| Crystal | Space group | System | Theory | Remark | Result |
|---|---|---|---|---|---|
| 0.5 ML O(3-fold hollow)/W(110)-(2×1) | - | C atom (in CH3O; bonded to 3 H and O) of the adsorbed product of the step MeOH → OMe* + H* (MeOH dissociates at a bond to H), coverage 0.88 per nm² | PBEsol ΔSCF on r2SCAN+rVV10 geometries | not checked against measurements; the product may have lower forms | core-level C 1s binding-energy shift (relative to C bonded to 3 H and O in gaseous MeOH, after adding the adsorbate-free surface's work function) -1.30 eV |
| alpha-alumina | R-3c | N_{O}–Ge_{Al}, charge -1, spin 1/2, about C1 symmetry, nucleus: O with 3 Al at 1.82 to 1.98 Å and 1 Ge at 1.98 Å, 1.98 Å from the atom with the most spin, mean of 2 alike | PBEsol on HSE06 geometries | this charge is never the stable one | a_iso(¹⁷O) -125 MHz; ¹⁷O anisotropic hfi parameter (A∥ − a)/2 -15.5 MHz; ¹⁷O C_Q 2.14 MHz; Voronoi spin population of the atom 0.103 electrons |
| wurtzite aluminum nitride | P6_3mc | Zn_{Al}–Mg_{Al}, charge +1, spin 3/2, about C1 symmetry, nucleus: Al with 4 N at 1.87 to 1.91 Å, 1.91 Å from the atom with the most spin, mean of 2 alike | PBEsol on HSE06 geometries | the ground state is unsure | ²⁷Al nuclear quadrupole coupling constant (NQCC) 4.25 MHz; Voronoi spin population of the atom 0.000 electrons |
| a-In–Ga–Zn–O with cation ratio In:Ga:Zn = 1:3:6 | - | Ga atom (bonded to 4 O; 3.66 Å from the defect) at an O vacancy holding one H (charge -1; as H on metal; the missing O was bonded to 1 Ga and 3 Zn; nearest metals Zn at 1.9 Å, Zn at 2.0 Å, Ga at 2.1 Å, Zn at 2.7 Å and Ga at 2.8 Å) | HSE06 on r2SCAN geometries | such values missed their lab check; a learned potential made the glass; metals trap two of the electrons, and in HSE06 such forms are almost never as stable as charge +1 | ⁷¹Ga C_Q 15.8 MHz |